Computed values

Crystal & Symmetry & Method & Result \\
\hline
In4Au4BiSb3 & P-43m & HSE03 & lowest optical phonon at the zone centre (negative if imaginary) 33.49 cm⁻¹ \\
trigonal BeZn₃Te₄ & P3m1, no. 156 & r²SCAN & lowest optical phonon at the zone centre (negative if imaginary) 37.18 cm⁻¹; mean lattice thermal conductivity at 300 K 15.67 W/(m K); lattice thermal conductivity across the c axis at 300 K 16.71 W/(m K); lattice thermal conductivity along the c axis at 300 K 13.60 W/(m K); mean lattice thermal conductivity at 300 K with a single isotope of each element 16.35 W/(m K) \\